Simulation summary

Calculations on enol-Hacac/Cu(100) (clean surface) (molecular adsorption, coverage 0.99 nm⁻²) with rev-vdW-DF2 (remark: the same calculation in r2SCAN+rVV10 missed its lab check) yield an adsorption energy, negative when adsorption is favourable of -0.51 eV.